{"formula": "Zr5Ag", "sg": "P4/mmm, #123", "case": "point defect Zr_Ag⁰, 24-atom supercell, Ag-rich conditions", "xc": "DFT-LDA", "remark": "doubtful: it includes the strain energy of another functional's geometry", "ΔE_f [eV]": 1.0}